Simulation summary

1. unsupported 6-cation-layer ZrO2 (100) slab cleaved from the monoclinic P21/c phase, NH substituted for O on both faces, 1 per face per 28 Å² cell: PBEsol on r²SCAN+rVV10 geometries (remark: not checked against measurements; sensitive to the arrangement of H) magnitude of the vacuum-level step across the film 0.00 eV
2. gas-phase reaction BHBr2 → BBr + HBr: PBE0-D3(BJ)//ωB97M-V (remark: the same calculation in ωB97M-V missed its lab check on main-group barriers; the saddle lies below the separated products) ΔH‡_298 (single step) 327.1 kJ/mol
3. ligand redistribution RhCl(CO)2(g) + SiH2I2(g) → RhI(CO)2(g) + SiH2ClI(g): PW6B95-D3(BJ)//ωB97X-D3(BJ) (remark: not checked against measurements) enthalpy of reaction at 298 K -43.6 kJ/mol
4. gaseous GeMe2(vinyl), name: dimethyl(vinyl)germanium: binary-encounter-Bethe (BEB) theory on Hartree-Fock orbitals with an ωB97M-V threshold (remark: not checked against measurements) total electron-impact ionization cross section Q_ion(50 eV) 14.0 Å², total electron-impact ionization cross section Q_ion(70 eV) 14.5 Å², total electron-impact ionization cross section Q_ion(100 eV) 13.8 Å², total electron-impact ionization cross section Q_ion(200 eV) 10.6 Å², total electron-impact ionization cross section Q_ion(500 eV) 6.08 Å², total electron-impact ionization cross section Q_ion(1000 eV) 3.65 Å²
5. Ta((CH3)3CN)(N(CH3)2)3 adsorbed on Si-terminated TaSi2(10-12): optB88-vdW//rev-vdW-DF2 (remark: the same calculation in rev-vdW-DF2 missed its lab check) surface binding energy of the adsorbate, Eb (negative if bound) -2.41 eV, formation energy ΔEf with respect to solid tantalum and gaseous CH4, NH3 and H2 4.96 eV
6. Al-terminated Al3Ti(110) with an adlayer of NH, 1.4 nm² of surface per periodic cell: r²SCAN+rVV10//rev-vdW-DF2 (remark: not checked against measurements; the surface itself rearranges; at best metastable in rev-vdW-DF2; may be far too high, as forms that rebuild the surface were set aside) average formation energy per adsorbate at a coverage of 15.0 nm⁻², relative to gas-phase NH3 and H2 -0.77 eV
7. F adatom on W(110), most favorable site of the most weakly adsorbed atom at a surface coverage of 5.3 F atoms per nm² (3 per supercell), the rest left on the surface: rev-vdW-DF2 F z-coordinate relative to the top atoms of the clean slab (positive towards vacuum) 1.65 Å, nearest F–W separation 2.11 Å, shortest distance from this fluorine atom to another fluorine atom of the layer 2.98 Å, q_Bader(F) -0.70 e
8. ordered Hf0.5Zr0.5O2 (P-1, triclinic), N_O, ordered alloy, 2i site coordinated by 1 Hf, 2 Zr and 1 O, mean distance 2.20 Å: r²SCAN with HSE06 band edges (remark: an unsure finite-size correction; the host's gap may be too narrow; this method missed its lab check) (5+/4+) thermodynamic transition level above the valence band edge 0.63 eV, (5+/4+) thermodynamic transition level below the conduction band edge 4.75 eV, (4+/2+) thermodynamic transition level above the valence band edge 1.21 eV, (4+/2+) thermodynamic transition level below the conduction band edge 4.17 eV
9. unsupported (110) thin film of fluorite-structured CeO2 (Fm-3m) with 8 cation layers, exchange of one O for 2 Cl on both faces, 1 per face per 42 Å² cell: r²SCAN+rVV10 (remark: not checked against measurements) interlayer separation Δz between cation planes 1 and 2 (plane 1 at the surface, two-face average) 1.845 Å, interlayer separation Δz between cation planes 2 and 3 (plane 1 at the surface, two-face average) 1.944 Å, interlayer separation Δz between cation planes 3 and 4 (plane 1 at the surface, two-face average) 1.911 Å, interlayer separation Δz between cation planes 4 and 5 (plane 1 at the surface, two-face average) 1.925 Å
10. gas-phase dissociation Rh(chd) → Rh + chd, chd: 1,3-cyclohexadiene: CCSD(T)//ωB97X-D3(BJ) (remark: not checked against measurements; some of this molecule's thresholds have a large triples correction; a ground state's spin is unsure; an atom's spin-orbit lowering may be too small) bond strength (BDE, 0 K) 2.13 eV
11. gas-phase EI fragmentation pathway CoClBr2 + e⁻ → CoBr2 + Cl⁺ + 2e⁻: r²SCAN-D4//ωB97X-D3(BJ) (remark: not checked against measurements) 0 K thermochemical threshold energy 15.63 eV
12. acetic acid adsorbed on bare hexagonal La2O3(0001), adsorbed as the whole molecule, 0.83 per square nanometre: RPBE-D3//r²SCAN+rVV10 (remark: at best metastable, as a reacted form is lower in r2SCAN+rVV10) adsorption energy, negative when adsorption is favourable -0.40 eV
13. 1e⁻/1H⁺ reduction of [V(OH)2(H2O)4]⁺(aq) to [V(OH)(H2O)5]⁺(aq): PBE0-D3(BJ)/SMD//B3LYP-D4 with 12 explicit outer waters (remark: the method's mean absolute error on like measurements is 0.19 V) standard potential E° vs. SHE -0.27 V
14. InGaZnO4 in the amorphous phase, Zn atom (bonded to 4 O at 1.89 to 1.99 Å), quenched sample no. 6, free of defects: LAK on r²SCAN geometries (remark: such values missed their lab check; a learned potential made the glass) ⁶⁷Zn quadrupole coupling C_Q (eQV_zz/h) -18.2 MHz
15. reaction Ru(acac)3* + H* → Ru(acac)2* + Hacac* on Ru(10-11), Hacac: acetylacetone (enol), acac: acetylacetonate: r²SCAN+rVV10//rev-vdW-DF2 (remark: the same calculation in rev-vdW-DF2 missed its lab check; close to its periodic image, so may depend on the cell's size; the saddle is only one stage's, and another may be higher; the barrier may be far too high, as the path may not begin at the reactant's lowest pose; DFT didn't follow the whole path) ETS − EIS, with the reactants adsorbed separately as the initial state 1.97 eV
16. fluorine substituting for oxygen in amorphous indium gallium zinc oxide (In:Ga:Zn = 1:4:1), relative to half a molecule each of F2 and O2, electron chemical potential at the CBM, O site with original nearest neighbours Ga at 1.81, 1.91 Å and In at 2.12 Å: r2SCAN (remark: a learned potential made the glass; not checked against measurements; one site in one model) defect formation energy, q = +1 -1.09 eV
17. In_Li at the 180° (11-20) DW in R3c-LiNbO3, Y domain wall, defect in charge state +2 at fractional (0.25, 0.25, 0.25) of the non-polar rhombohedral parent cell, 82 Å² of wall area per defect: HSE06 on r²SCAN+rVV10 geometries (remark: not checked against measurements; uncorrected for its images' field, which can attract the wall) ΔE‡ of the domain-wall step through the defect, easier direction 0.412 eV, activation energy for the domain wall to step through the defect (harder direction) 0.433 eV, highest overall energy barrier for domain-wall motion past the defect in the easier direction 0.543 eV, overall activation energy for the domain wall to cross the defect, harder direction 0.548 eV
18. gallium arsenide (F-43m, cubic), Sn_As at the ESF on the (111) plane, charge state -1: HSE06 on r²SCAN geometries (VASP) (remark: not checked against measurements; uncertain by about 0.005 eV from the potential step across the fault) dopant segregation energy at the site closest to the fault plane, taken from the side of the polar fault with the lower dopant energy, negative values meaning segregation is favored 0.004 eV, minimum segregation energy over sites near the planar fault, for the side of the polar fault on which the defect has the lower energy, negative if bound to the fault -0.009 eV
19. gas-phase ion-pair formation e⁻ + AlH3(SMe2) → AlH3⁻ + Me2S⁺ + e⁻: ωB97M-V//ωB97X-D3(BJ) (remark: not checked against measurements) 0 K thermochemical threshold energy 9.18 eV
20. amorphous mixed oxide of indium, gallium and zinc in the atomic proportions 3:2:1, In atom (bonded to 6 O; to 5 O without the defect; 2.81 Å from the defect) at an O vacancy (charge +2; the missing O was bonded to 3 In and 1 Ga; nearest metals Ga at 2.1 Å, In at 2.3 Å, In at 2.4 Å, In at 2.8 Å and Zn at 2.9 Å): LAK on r²SCAN geometries (remark: such values missed their lab check, which had only other elements; a learned potential made the glass; includes a lasting rearrangement of the glass) C_Q (e²qQ/h) of ¹¹⁵In 161 MHz
21. amorphous mixed oxide of indium, gallium and zinc in the atomic proportions 1:3:2, O atom (bonded to 2 Ga and 1 Zn; 3.16 Å from the defect) at an O vacancy (charge +2; the missing O was bonded to 2 Ga and 1 Zn; nearest metals Ga at 2.3 Å, Zn at 2.7 Å, Ga at 3.2 Å, Ga at 3.4 Å and Zn at 3.5 Å): r2SCAN (remark: such values missed their lab check; a learned potential made the glass) nuclear quadrupole coupling constant C_Q of ¹⁷O 5.42 MHz, quadrupole asymmetry parameter η 0.80
22. amorphous LaAlO3, reaction La-O + H2O → La-OH + H-O of one molecule with one La-O bond, at one 2.48 Å bond picked as typical, with the attacked La bonded to 8 O, and the leaving O to 4 La at angles of 94°, 98° and 147° to the bond: r²SCAN on r²SCAN+rVV10 geometries (remark: not checked against measurements; a learned potential made the glass; other bonds change too; the search is unsure in glasses with a metal) energy of the unreacted molecule adjacent to the bond vs. the isolated molecule and guest-free glass 0.01 eV
23. Mg at the Σ11 (113) symmetric tilt boundary about [1-10] in fcc Cu, taking the place of copper atoms, 4.72 solute atoms per square nanometre: PBEsol + Landauer transport (remark: the same calculation in r2SCAN missed its lab check on pure metals' clean boundaries; may not be converged) excess specific resistance relative to the clean boundary 0.0458 fΩ m², specific resistance (resistance × area) 0.111 fΩ m², mean probability of electron backscattering at the interface 11.2 %, Landauer conductance divided by cross-sectional area 1.010 ×10¹⁵ S/m²
24. iron monoaluminide (Pm-3m, cubic), brittle cleavage parallel to the (110) crystallographic plane, iron and aluminum in the top layer of each fracture surface, split between planes spaced 2.01 Å apart: r2SCAN (remark: a lower, probably false magnetic state was set aside) cohesive stress at a rigid separation of 0.15 Å 20.4 GPa, cohesive stress at a rigid separation of 0.3 Å 32.0 GPa, cohesive stress at a rigid separation of 0.45 Å 37.2 GPa, cohesive stress at a rigid separation of 0.6 Å 38.2 GPa, cohesive stress at a rigid separation of 0.8 Å 35.3 GPa, cohesive stress at a rigid separation of 1.05 Å 28.1 GPa